{"compound": "chlorinated α-Al2O3(0001), with 5.1 terminal Cl and 5.1 bridging OH per nm²", "system": "surface Al atom (bonded to 3 O, H and Cl; 1.9 Å below the adsorbate-free surface's top heavy atom) beside the adsorbed product of the step O-H* + SiH2(NEt2)2 → O-SiH2(NEt2)* + HNEt2, coverage 0.73 per nm²", "method": "PBEsol ΔSCF on r2SCAN+rVV10 geometries", "remark": "its lab check passed, but had no case like this; the product may have lower forms", "ΔBE(Al 2p3/2) vs. the substrate peak [eV]": 0.15}
{"compound": "single-layer WSe2 with an amorphous HfO2 overlayer", "system": "O atom (bonded to 1 H at 0.97 Å and 3 Hf at 2.10 to 2.67 Å; bonded to the added H; 2.7 Å into the amorphous HfO2 from the interface) at interstitial H (charge +1; 1.7 Å into the amorphous HfO2 from the interface) in a stack", "method": "HSE06 on HSE06+D3(BJ) geometries", "remark": "one small model of the interface; includes a wider rearrangement of the stack", "net charge on O from ground-state IAO population analysis [e]": -0.78}
{"compound": "tetragonal GeO2", "system": "platinum atom occupying a germanium lattice site, charge +1, spin 1/2, about D2h symmetry, nucleus: Ge with 6 O at 1.87 to 1.93 Å, 3.47 Å from the atom with the most spin, mean of 4 alike", "method": "PBEsol on HSE06 geometries", "remark": "the isotropic part lacks core polarization", "isotropic ⁷³Ge hyperfine constant [MHz]": 1.15, "⁷³Ge axial hyperfine parameter b (defined by A∥ = a + 2b) [MHz]": -0.02}
{"compound": "surface reaction COOH_ads → CO2_ads + H_ads on RuAl(110), Al/Ru termination", "method": "rev-vdW-DF2", "remark": "not checked against measurements", "reaction energy relative to isolated adsorbed species, without coadsorbate interactions [eV]": -0.28}
{"compound": "hexagonal La2O3", "system": "nickel atom occupying a lanthanum lattice site, charge +1, spin 2, about Cs symmetry, nucleus: O with 1 Ni at 1.86 Å and 3 La at 2.52 to 2.67 Å, 1.86 Å from the atom with the most spin, mean of 2 alike", "method": "HSE06", "remark": "a lower, rearranged state exists", "principal component of A(¹⁷O) with the smallest absolute value [MHz]": -5.47, "oxygen-17 hyperfine interaction tensor eigenvalue with the middle absolute value [MHz]": -14.0, "¹⁷O principal hyperfine coupling constant (largest in magnitude) [MHz]": -20.6, "core correction A1c to the ¹⁷O Fermi-contact hyperfine coupling [MHz]": 9.83}
{"compound": "Bi atom inserted into amorphous Ti35Al15N50", "system": "largest-void insertion with ionic relaxation, mean of the per-site values", "method": "r²SCAN", "remark": "a learned potential made the glass", "q_Bader(Bi) at the energy minimum [e]": -0.83, "VB(Bi), relaxed site [Å³]": 32.5, "local magnetic moment of Bi in the relaxed position [μ_B]": 0, "d_min(Bi–X) at rest, X = any neighbouring atom [Å]": 2.59}
{"compound": "gaseous SiMe2(NEt2)", "system": "name: (diethylamido)dimethylsilicon", "method": "G0W0@ωB97X-D3(BJ)//ωB97X-D3(BJ)", "remark": "not checked against measurements", "EB of occupied level 1 (numbered from the HOMO, degenerate levels grouped) [eV]": 6.7, "EB of occupied level 2 (numbered from the HOMO, degenerate levels grouped) [eV]": 8.5, "EB of occupied level 3 (numbered from the HOMO, degenerate levels grouped) [eV]": 9.3, "EB of occupied level 4 (numbered from the HOMO, degenerate levels grouped) [eV]": 10.8, "EB of occupied level 5 (numbered from the HOMO, degenerate levels grouped) [eV]": 11.0, "EB of occupied level 6 (numbered from the HOMO, degenerate levels grouped) [eV]": 11.5}
{"compound": "PtAl2", "space_group": "Fm-3m", "system": "oxygen hopping between interstitial positions", "method": "RPBE + harmonic transition-state theory on rescaled r2SCAN geometries and vibrations", "remark": "not checked against measurements; the lowest interstitial has a host atom off its site, which may take a high barrier to reach; in the undisturbed crystal it would dissolve less, bind to vacancies more strongly and perhaps move faster; reaching this path from the most stable site may cost more", "log10 diffusivity (m²/s, T = 100 °C)": -16.7, "log10 diffusivity (m²/s, T = 400 °C)": -12.6, "log10 diffusivity (m²/s, T = 800 °C)": -10.8, "Arrhenius activation energy Ea of diffusion at 400 °C [eV]": 0.66, "common logarithm of the diffusion frequency factor D₀ in m²/s at 400 °C": -7.7}
{"compound": "ZnSe", "system": "iron atom occupying a zinc lattice site, total spin moment of 5 μB in the +1 charge state and 4 μB in the 0 charge state", "method": "DD-r2SCAN", "remark": "such values missed their lab check", "ΔE_rel at q = +1, initial geometry q = 0 [eV]": 0.26, "Huang–Rhys S of the final charge state +1 after a vertical transition at the geometry of charge state 0": 11, "effective phonon energy ħΩ in charge state +1, along the +1/0 configuration coordinate [meV]": 22, "ΔE_rel at q = 0, initial geometry q = +1 [eV]": 0.27, "Huang–Rhys S of the final charge state 0 after a vertical transition at the geometry of charge state +1": 11, "effective phonon energy ħΩ in charge state 0, along the +1/0 configuration coordinate [meV]": 23}
{"compound": "amorphous mixed oxide of indium, gallium and zinc in the atomic proportions 1:1:2", "system": "Zn atom (bonded to 4 O; 2.95 Å from the defect) at an O vacancy (charge +2; the missing O was bonded to 2 In and 2 Zn; nearest metals Zn at 2.3 Å, In at 2.3 Å, In at 2.4 Å, Zn at 2.9 Å and Zn at 3.2 Å)", "method": "r²SCAN", "remark": "not checked against measurements; a learned potential made the glass; includes a lasting rearrangement of the glass; without the cell's charged background, about 0.2 eV higher per unit of positive charge; with the core hole its sign may differ", "Zn 1s BE shift (initial state only) vs. mean Zn BE of the defect-free film [eV]": 0.34, "Zn 1s binding energy shift without final-state effects, relative to the same atom in the absence of the defect [eV]": 0.36}
{"compound": "(Ca, Hf)-codoped w-AlN with Ca on 16.7% and Hf on 16.7% of cation sites", "system": "(0001) film with εxx = εyy = 0% in the film plane, one Al32Ca8Hf8N48 SQS supercell, all dipoles reversed together via the layered hexagonal structure", "method": "HSE06 on r2SCAN+rVV10 geometries", "remark": "not checked against measurements", "activation barrier for ferroelectric switching [meV per formula unit]": 316.1}
{"compound": "the gas-phase protolysis RuCl4 + (CH3)2NNH2 → Ru(CH3N(CH3)NH)Cl3 + HCl", "method": "transition-state theory with Eckart tunneling on PBE0-D3(BJ)//ωB97X-D3(BJ)", "remark": "the same calculation in ωB97M-V missed its lab check on rates; in ωB97M-V at 300 °C it's limited by collisions, so only an upper bound; a ground state's spin is unsure; overstated, as the saddle lies below the reactants", "log10(k∞/cm³ molecule⁻¹ s⁻¹) at 100 °C": -9.5, "log10(k∞/cm³ molecule⁻¹ s⁻¹) at 200 °C": -9.5, "log10(k∞/cm³ molecule⁻¹ s⁻¹) at 300 °C": -9.9, "log10(k∞/cm³ molecule⁻¹ s⁻¹) at 400 °C": -10.5}
{"compound": "B-O bond cleavage in B(OH)2-OSi(OH)3 (a borosilicate glass cluster model) by F⁻ in aqueous solution", "system": "no further explicit waters, etchant at 1 mol/L, associative path", "method": "LC-ωPBE-D3(BJ)/SMD//B3LYP-D4", "remark": "this method missed its lab check; with so few waters the separated reactants lie too high, so the etchant seems too reactive", "ΔG(separated reactants → reactant complex) at 25 °C [kJ/mol]": -58.1, "relative Gibbs energy of TS1 (B-F formation, 25 °C, separated reactants taken as zero) [kJ/mol]": -21.4, "free energy ΔG of the reaction intermediate referenced to infinitely separated reactants (adduct, 25 °C) [kJ/mol]": -64.3, "Gibbs energy at 25 °C of the second transition state, where the boron–oxygen bond breaks, referenced to infinitely separated reactants [kJ/mol]": 26.3, "ΔGPC relative to isolated reactants (T = 25 °C) [kJ/mol]": -22.6}
{"compound": "cubic Sc2O3", "space_group": "Ia-3", "system": "migration of the Ti_Sc–V_Sc pair, path: the lowest for long-range travel, charge -2", "method": "HSE06", "remark": "a rival form or path lies close; not checked against measurements", "lowest principal value of the migration dipole tensor, P_saddle − ⟨P_ground⟩ with the ground state averaged over its orientations (positive when it dilates the lattice) [eV]": -4.7, "intermediate principal component of the activation elastic dipole, saddle point minus orientation-averaged ground state (positive if it expands the crystal) [eV]": 8.5, "highest principal value of the activation elastic dipole tensor (saddle point minus orientation-averaged ground state, positive for expansion) [eV]": 17.8}
{"compound": "[Bi(C10H12N2O8)(H2O)2]⁻ in aqueous solution", "system": "dodecahedral, singlet, ligand bound by 2 amine N and 4 carboxyl O; ligand, in any protonation state: ethylenediaminetetraacetate", "method": "B3LYP-D4/C-PCM with no outer waters", "maximum harmonic vibrational wavenumber [1/cm]": 3835}
{"compound": "reaction Al(CH3CH(CH2)CH3)3Cl* + Ni(tmeda)Cl* → Ni(CH3CH(CH2)CH3)(tmeda)Cl* + Al(CH3CH(CH2)CH3)2Cl* on Al-terminated NiAl(100)", "system": "tmeda: tetramethylethylenediamine", "method": "optB88-vdW//rev-vdW-DF2", "remark": "this method puts whole depositions too far uphill", "reaction energy relative to isolated adsorbed species, without coadsorbate interactions [eV]": 2.15}
{"compound": "elementary step TiBr4(ads) + Al(ads) → TiBr3(ads) + AlBr(ads) on Al-terminated Al3Ti(110) at a precoverage of 17.1 Al nm⁻²", "system": "surface cell area 1.4 nm²", "method": "harmonic transition-state theory on r2SCAN+rVV10//rev-vdW-DF2", "remark": "the same calculation in rev-vdW-DF2 missed its lab check on clean surfaces' barriers; the surface itself rearranges; the layer rearranges into a higher form than its reference, and a lower one may exist; the path may rise further; only an estimate, as no saddle converged; may be too fast, as any rise to the separated fragments isn't counted", "log10(kf/s⁻¹) at 200 °C, per site at unit coverages": 11.8, "log10(kf/s⁻¹) at 300 °C, per site at unit coverages": 11.9, "log10(kf/s⁻¹) at 400 °C, per site at unit coverages": 12.0}
{"compound": "complexation equilibrium [Mg(H2O)6]²⁺ + Br⁻ ⇌ [MgBr(H2O)5]⁺ + H2O in water", "method": "ωB97M-V/SMD//B3LYP-D4 with no outer waters", "remark": "this method missed its lab check; the method's mean absolute error on like measurements is 9.3 log units", "lg K for complex formation at 25 °C": 2.5, "standard Gibbs energy of reaction (ΔrG°) at 25 °C [kJ/mol]": -14.5}
{"compound": "Si2Cl6/CO-covered δ-Ni2Si(100) (b < a < c, Ni-terminated, 3.8 CO/nm²)", "system": "surface cell area 1.05 nm²", "method": "optB88-vdW//rev-vdW-DF2", "remark": "the same calculation in rev-vdW-DF2 missed its lab check on clean surfaces; it binds differently on the clean surface", "ΔE_ads relative to the clean surface (positive = weaker adsorption) [eV]": 0.29}
{"compound": "aqueous conversion of [Cu(NH2OH)3(H2O)3]²⁺ (octahedral, doublet, ligand bound by 1 O on N and 2 amine N, protonated at O on N ×2 and amine N) to [Cu(NH2OH)3(H2O)2]²⁺ (square pyramidal, doublet, ligand bound by 2 O on N and 1 amine N, protonated at O on N and amine N ×2)", "system": "balanced by liquid water; ligand, in any protonation state: hydroxylamine", "method": "LC-ωPBE-D3(BJ)/SMD//B3LYP-D4 with no outer waters", "remark": "not checked against measurements", "change in standard Gibbs free energy at 25 °C [kJ/mol]": 2.5}
{"compound": "w-AlN(0001) parallel-plate capacitor (TaC(110) plates, shorted, V = 0)", "system": "single-domain slab with 8 cation planes, TaC in the NaCl structure strained to fit it, atomically abrupt interfaces", "method": "RPBE on r2SCAN+rVV10 geometries", "remark": "the same calculation in r2SCAN+rVV10 missed its lab check; an electrode reconstructed; includes any change in the interface's bonding", "change in electron Schottky barrier height on polarization reversal (P away from minus toward the electrode) [eV]": 0.08}
{"compound": "amorphous In-Zn-O with In:Zn = 5:1", "system": "In atom (bonded to 5 O and 1 H; to 5 O without the defect; 1.94 Å from the defect) at interstitial H (charge -1; as H on metal; nearest metals In at 1.9 Å, In at 1.9 Å, In at 2.3 Å, In at 3.0 Å and Zn at 3.6 Å)", "method": "r²SCAN", "remark": "not checked against measurements; a learned potential made the glass; usually not the lowest form at this charge; without the cell's charged background, about 0.2 eV higher per unit of positive charge; with the core hole its sign may differ", "In 1s BE shift (initial state only) vs. mean In BE of the defect-free film [eV]": 0.11, "In 1s binding energy shift without final-state effects, relative to the same atom in the absence of the defect [eV]": -0.26}
{"compound": "a-SiO2 with OH:Si = 1:6 (Si36O75H6 cell)", "system": "reaction Si-O + HBr → Si-Br + H-O of one molecule with one Si-O bond, a single typical 1.59 Å bond between the attacked Si (bound to 4 O) and the leaving O (bound to 2 Si, bond angle 172°)", "method": "r2SCAN+rVV10", "remark": "this method missed its lab check on reaction energies; the glass is a bond-switching model; the attacked bond doesn't fully break", "reaction Gibbs energy at 25 °C and 1 bar partial pressure of each gas [eV]": 1.89, "reaction Gibbs energy at 400 °C and 1 bar partial pressure of each gas [eV]": 2.49, "reaction Gibbs energy at 900 °C and 1 bar partial pressure of each gas [eV]": 3.26}
{"compound": "aqueous Si-N bond scission in SiH(OH)2-NHSiH3 (a cluster representing silicon nitride) by H3PO4 in the presence of H3O⁺", "system": "associative mechanism, 3 additional explicit waters, preformed etchant complex at 1 mol/L", "method": "LC-ωPBE-D3(BJ)/SMD//B3LYP-D4", "remark": "this method missed its lab check; the change with temperature is unreliable; ωB97M-V's Si-N barriers are far below those from measured etch rates", "per-bond log10 TST rate (rate in s⁻¹) for 1 M preassociated etchant at T = 80 °C": 8.7, "per-bond log10 TST rate (rate in s⁻¹) for 1 M preassociated etchant at T = 160 °C": 7.6}